Simulation summary

| formula | space group | system | theory | volume [Å³/atom] |
|---|---|---|---|---|
| Mg₃Ga₂P₄ | R3̄m, no. 166 | - | r2SCAN meta-GGA | 20.5 |
| BiSc₂GaAl₄O₁₂ | Pmmn, no. 59 | no spin | r2SCAN meta-GGA | 9.7 |